First-principles data

BKS (force field) predicts that rutile-type silica has a total energy with respect to the C2 structure of -271.2 meV/atom.

GGA-PBEsol predicts that MgZnO2 [P3m1] has a total energy with respect to the C2 structure of -15.56 meV/atom.